Simulation summary

At the Boltzmann equation in the hybrid HSE06 level, orthorhombic Ba2SiO4 in Pnma (temperature: 300) shows a direction-averaged lattice thermal conductivity κ_lat at room temperature from the HSE06 phonon BTE of 0.90 W/(m·K), a min. principal κ_L (300 K, BTE, HSE06) of 0.80 W/(m·K), a max/min LTC anisotropy at room temperature (DFT-HSE06 + BTE) of 1.20, a mean relative phonon linewidth at room temperature (BTE, HSE06) of 7.09 % and a coherence (tunnelling) conductivity normalised to total κ_L at room temperature (HSE06 + BTE) of 41.10 %.